- Bi3O4Br (space group P4/mmm, No. 123): MACE-MPA-0 (machine-learned potential) Hill shear modulus 21.78 GPa, Hill Young's modulus EH 59.32 GPa, c11 138.3 GPa, c12 78.22 GPa, c13 37.81 GPa, c33 90.82 GPa
- MnNi2Ga3 (space group P4/mmm, No. 123): DFT (r2SCAN) (remark: not the ground state) net magnetization 0.00 Bohr magnetons per atom
- NiPtAgCuAl4 (space group Pmm2): DFT (r2SCAN) average volume per atom 14.1 Å^3/atom
- NbFe4Co (space group F-43m): DFT (PBEsol) net magnetization 1.23 Bohr magnetons per atom
- D019 Ti3In (space group P63/mmc): DFT (LDA) electronic DOS in a window of about ±0.2 eV centered on the Fermi energy 1.050 states/eV per atom
- MgAg2SiS2TeSe (space group Cc, No. 9): WC orientationally averaged effective hole mass (harmonic average) 0.599 m₀
- C3Si (space group Pmma), +1.5% biaxial strain in the (001) plane: rSCAN ΔE vs. the undeformed cell 5.995 meV/atom, mean in-plane stress (negative in compression) 9.057 GPa
- TiSHCl (space group R3m, No. 160), +1.6% biaxial strain in the (0001) plane: DFT (LDA) average volume per atom 14.1 Å^3/atom